TiTaAl6 (P4/mmm)
functional: phonons alone in r2SCAN, at 300 K
mean free path of conduction electrons at 300 K with the r2SCAN meta-GGA: 18.4 nm

MgZrGa2 (P4/mmm)
functional: phonons alone in r2SCAN, at 300 K
mean free path of conduction electrons at 300 K with the r2SCAN meta-GGA: 17.0 nm

NiLaAsN (P4/nmm, #129)
functional: phonons alone in r2SCAN, at 300 K
mean free path of conduction electrons at 300 K with the r2SCAN meta-GGA: 4.8 nm

SrZn2Al2 (I4/mmm)
functional: phonons alone in r2SCAN, at 300 K
mean free path of conduction electrons at 300 K with the r2SCAN meta-GGA: 12.9 nm

ScCuSi (P-62m)
functional: phonons alone in r2SCAN, at 300 K
mean free path of conduction electrons at 300 K with the r2SCAN meta-GGA: 15.8 nm

AlCoTh (P-62m, #189)
functional: phonons alone in r2SCAN, at 300 K
mean free path of conduction electrons at 300 K with the r2SCAN meta-GGA: 3.8 nm

PdLiH<sub>2</sub> (R-3m, #166)
functional: phonons alone in r2SCAN, at 300 K
mean free path of conduction electrons at 300 K with the r2SCAN meta-GGA: 59.9 nm

KBaAu4 (P6/mmm)
functional: phonons alone in r2SCAN, at 300 K
mean free path of conduction electrons at 300 K with the r2SCAN meta-GGA: 13.7 nm

GaZn<sub>3</sub>La (I4mm, #107)
functional: phonons alone in r2SCAN, at 300 K
mean free path of conduction electrons at 300 K with the r2SCAN meta-GGA: 8.8 nm

Sn<sub>2</sub>Al<sub>2</sub>Ra<sub>3</sub> (Immm, #71)
functional: phonons alone in r2SCAN, at 300 K
mean free path of conduction electrons at 300 K with the r2SCAN meta-GGA: 6.3 nm

Ga<sub>3</sub>Ni<sub>2</sub> (P-3m1, #164)
functional: phonons alone in r2SCAN, at 300 K
mean free path of conduction electrons at 300 K with the r2SCAN meta-GGA: 20.3 nm

CoSrSi (P4/nmm, #129)
functional: phonons alone in r2SCAN, at 300 K
mean free path of conduction electrons at 300 K with the r2SCAN meta-GGA: 12.7 nm